GAM run on Nb₂Re₂Se₅Te₃ (P3m1, no. 156) (remark: doubtful: it includes the strain energy of another functional's geometry) finished: ΔEf = 0.04 eV per atom
r²SCAN+SOC run on VMoNi₈ (P4/m, no. 83), +1.6% uniaxial strain along [100], other dimensions held finished: electronic DOS in a window of about ±0.2 eV centered on the Fermi energy = 1.118 states/eV per atom
PBEsol run on Tl2CuMnCl6 (C2/m), spins 120° spiral finished: electronic DOS in a window of about ±0.4 eV centered on the Fermi energy = 0.170 states/eV per atom, highest spin moment of any atom = 3.722 μB
HSE06 run on Ni₇PdAl₄ (Pm, no. 6) finished: mean atomic volume = 11.6 A^3/atom
PBEsol run on In₄Al₃P₆Sb (R3m, no. 160), on the lattice of In4Ga3P6Sb finished: elastic-constant Debye temperature TD = 331.6 K
rVV10 run on C₁₀H₆Br₂N₂O₄ (P1̄, no. 2) finished: mean atomic volume = 12.2 A^3/atom
r2SCAN run on B1 RbF, -1% uniaxial strain along [001] (remark: doubtful) finished: harmonic average of the effective mass of holes over crystal directions = 2.662 m₀
rev-vdW-DF2 run on SbS (C2/c, no. 15), at 3 GPa finished: mean atomic volume = 24.3 A^3/atom
r2SCAN run on Ti₂NbHfSi₄ (Pmmm, no. 47) finished: electronic DOS in a window of about ±0.2 eV centered on the Fermi energy = 0.522 states/eV per atom
WC run on NbRuGe (P6̄m2, no. 187) finished: electronic DOS in a window of about ±0.2 eV centered on the Fermi energy = 0.510 states/eV per atom, mean Fermi speed = 5.573 10⁵ m/s, G_Hill = 90.18 GPa, modulus of elasticity (Hill average) = 238.5 GPa, elastic stiffness constant C11 = 401.2 GPa, elastic stiffness constant C12 = 223.2 GPa
AFQMC run on CFN (I4mm, no. 107) finished: atomization energy per atom = 4.477 eV per atom
AM05 run on In₄GaP₅ (I4̄, no. 82) finished: electron effective mass = 0.06 m₀